DFT-PBEsol predicts that CoRhAl4 [#65] has a formation energy of -0.59 eV/atom.

DFT-PBEsol gives Pd3InSn2 [#191] a formation energy of -0.52 eV/atom.

RPA@r²SCAN gives GaNbO4 [C2/m] a formation energy of -2.50 eV/atom.

DFT-PBEsol gives SrMg2PbTe4 [#10] a formation energy of -0.92 eV/atom.

RPA@r²SCAN gives Sc2RuPt [#225] a formation energy of -0.99 eV/atom.

DFT-HSE06 predicts that Li2CrI4 [#12] has a formation energy of -1.16 eV/atom.

r²SCAN+D3(BJ) gives W2ZrS5Te [#8] a formation energy of -1.00 eV/atom.

PET-OMat-S (machine-learned potential) predicts that CoMoSe4 [#13] has a formation energy of -0.28 eV/atom.

SOGGA predicts that FePt4Ni4 [I4/mmm] (remark: doubtful: it includes the strain energy of another functional's geometry) has a formation energy of -0.13 eV/atom.

OFR2 gives FeCo3Cd4 [#123] (remark: doubtful: it includes the strain energy of another functional's geometry) a formation energy of 0.38 eV/atom.

MACE-MPA-0 (machine-learned potential) gives La2Fe2Al2C [#12] (remark: doubtful: it relaxed to a cell whose proportions differ from the given one's by over 8%) a formation energy of -0.31 eV/atom.

r²SCAN+rVV10 gives MoSTe [#166] (remark: doubtful: it includes the strain energy of another functional's geometry) a formation energy of -0.44 eV/atom.

DFT-r2SCAN predicts that NbMo [#221] has a formation energy of -0.14 eV/atom.

DFT-PBEsol gives MnPd11 [#71] (FM ordering) a formation energy of -0.06 eV/atom.

TM predicts that YZnAl [P63/mmc] (remark: doubtful: it includes the strain energy of another functional's geometry) has a formation energy of -0.46 eV/atom.

DFT-HSE06 predicts that lithium metavanadate [#148] has a formation energy of -2.42 eV/atom.